r2SCAN ΔSCF predicts that a Ge_In-Mg_In pair in bixbyite In2O3 [Ia-3] (charge 0, on the In site with 6 O at 2.18 Å and the In site with 6 O at 2.13 to 2.23 Å, atom: Mg with 6 O at 2.06 to 2.38 Å, part of the defect) (remark: such values missed their lab check, which had only other elements; the frozen core may make Mg's shifts 10 to 20% too large) has a Mg 2p XPS chemical shift vs. Mg on the In site (q = -1) of 0.54 eV, an initial-state component of the Mg 2p XPS chemical shift, referenced to magnesium substituting for indium in the -1 charge state of 0.53 eV and a core-hole screening contribution to the Mg 2p binding-energy shift with respect to substitutional Mg_In with charge -1 of 0.01 eV. r2SCAN ΔSCF predicts that Re_Mg in periclase (MgO) (charge -1, atom: Mg with 6 O at 1.98 to 2.11 Å, 4.2 Å from the defect) (remark: such values missed their lab check, which had only other elements; the frozen core may make Mg's shifts 10 to 20% too large) has a Mg 2p XPS chemical shift relative to the defect-free host of -0.52 eV, a Mg 2p BE shift due to initial-state effects, relative to the perfect lattice of -0.47 eV and a final-state relaxation contribution to the Mg 2p BE shift from the perfect-lattice value of -0.05 eV. HSE06 ΔSCF on r2SCAN geometries predicts that Mg on Hf's site next to S on O's site in monoclinic HfO2 [P21/c] (charge -2, on the O site with 3 Hf at 2.04 to 2.14 Å, atom: Mg with 5 O at 1.96 to 2.40 Å and 1 S at 2.32 Å, part of the defect) (remark: such values missed their lab check, which had only other elements; the frozen core may make Mg's shifts 10 to 20% too large) has a Mg 2p XPS chemical shift vs. Mg on the Hf site (q = -2) of -0.56 eV.